Calculations on TlBiGe2Se6 [P1] with r²SCAN+rVV10 yield a mean atomic volume of 29 Å³ per atom.
Calculations on Mn2S3SeSn [Amm2, No. 38] with r²SCAN+rVV10 yield a mean atomic volume of 20 Å³ per atom.
With PBEsol, we obtain for SrAgCd [Imm2] a phonon contribution to the resistivity at T = 300 K along the best-conducting axis of 14.34 micro-ohm cm, a resistivity anisotropy ρ_max/ρ_min of 1.77, a phonon-limited electrical resistivity at 77 K from the Ziman formula of 4.33 micro-ohm cm, a phonon-limited temperature coefficient of resistivity α (300 K) of 0.34 % per K, a Drude scattering time τ at 300 K of 11.9 fs and an unscreened plasma energy ħω_p calculated with the PBEsol functional of 4.55 eV.
Calculations on ZrOs2 [I4/mmm] with r2SCAN yield a ΔHf of 0.2 eV/atom.
With anisotropic Eliashberg theory in PBEsol, we obtain for Lu2NiPd [P4/mmm] a Tc (aniso. Eliashberg) of 0.0 K.
Calculations on NaO6VW [P1, No. 1] with r2SCAN yield a mean atomic volume of 12 Å³ per atom.
With r²SCAN+rVV10, we obtain for SrB2C2 [I4/mcm] a lowest optical phonon frequency ω_opt(Γ) of 147 cm⁻¹ and a wavenumber of the highest vibrational mode at the Brillouin zone center with TO–LO splitting of 1253 cm⁻¹.
Calculations on Cd2In2Mg4Te [P-3m1, No. 164] with r²SCAN, for the best-conducting or the mean polarisation yield a lowest plasmon resonance energy (max-conductivity or avg. polarization) of 11.63 eV.
With r²SCAN+rVV10 with independent particles and HSE06's gap, where absorption reaches 1 per μm, we obtain for Hg3As2O2F8 [P-1] a photon energy at which the absorption coefficient reaches 1 μm⁻¹ of 0.90 eV.
Calculations on magnesium fluoride [I4_1/amd, No. 141] with r²SCAN+rVV10 yield a static εr of 4. When MgF2 (phase not stated) is measured, the static permittivity is 5.5 (at radar frequencies).
Calculations on IrRhS3 [P2/c, No. 13] with r2SCAN yield a ΔHf of -0.6 eV/atom.
With PBEsol, we obtain for Al2B2BaO7 [R32, No. 155] a D_calc of 3.03 g/cm^3.
With r2SCAN, we obtain for Ca7Mg5Te4O24 [R3] a D_calc of 4.61 g/cm^3, an E_hull (compound itself excluded from the hull) of 38 meV atom⁻¹ and a cohesive energy Ec of 5.00 eV/atom.
With r2SCAN, we obtain for AuLu [Cmcm, No. 63] a D_calc of 13.90 g/cm^3, a cohesive energy Ec of 4.81 eV/atom and a DOS(EF) of 0.677 per eV per atom.
With HSE06, we obtain for F4O4Sr3W [I-42m, No. 121] a calculated Eg (direct) of 6.91 eV.
Calculations on AuPRb [Cmce, No. 64] with r²SCAN, of the electrons alone, at long wavelengths yield a n of 2.569 and a n_max − n_min of 0.735.